r²SCAN+D4 gives a freestanding sheet of UB₂O₆ (uranyl metaborate) [C2, no. 5] (1-layer) an E_vac − E_CBM of 5.35 eV.
vdW-DF-C09 gives the (100) facet of ordered Cs₀.₅Rb₀.₅SbS₂ [C2, no. 5] (t_film = 15.8 Å) an E_vac − E_CBM of 2.21 eV.
r²SCAN+D3(BJ) predicts that a neutral vacant N site (VN) (next to 3 Ca and 3 Sn) in ordered CaSn₀.₇₅Ge₀.₂₅N₂ [R3̄m, no. 166] (supercell of 32 atoms) (remark: doubtful) has a net magnetic moment of the simulation cell (spin only) of 0.156 Bohr magnetons and a highest spin magnetic moment among all atomic sites of 0.010 Bohr magnetons.
r²SCAN+SOC gives La₈P₃NTe₄ [R3̄m, no. 166] a density of states within about 0.4 eV of the Fermi energy of 0.390 states/eV per atom.